Simulation summary

sphalerite zinc monoselenide, H at an interstitial site (H_i), charge +1, C3v symmetry, local vibrational mode: the highest of 2, mainly a stretch of Se-H by r2SCAN -> H→D isotope shift of the defect's harmonic vibrational frequency -668.6 1/cm, H/D wavenumber ratio in the harmonic approximation on deuteration of the defect 1.406
a-SiO2 with an OH site density of 4.1 sites/nm², reaction Ru(C6H6)(chd) → Ru(C6H6)* + chd (Ru(C6H6)(chd) = (benzene)(1,3-cyclohexadiene)ruthenium) at a full inhibitor layer of bis(dimethylamino)dimethylsilane (bound by SiMe2(NMe2)2 + H* → SiC4H12N* + C2H7N; 2.1 per nm²), less one molecule per cell,, lateral cell area 1.45 nm², under 10 Pa of gas by transition-state theory on optB88-vdW//r2SCAN+rVV10 (remark: not checked against measurements; from a constrained structure, not a true saddle; one patch of a glass that a learned potential made; other bonds change too; the constraint may raise the top; the reference layer relaxed to a lower form; the slab has a lower form; the true top may be higher; with estimated vibrations) -> common logarithm of the net per-site reaction rate in s⁻¹ at 150 °C, competition from other reactions ignored -30.4, common logarithm of the net per-site reaction rate in s⁻¹ at 250 °C, competition from other reactions ignored -24.8, common logarithm of the net per-site reaction rate in s⁻¹ at 350 °C, competition from other reactions ignored -21.0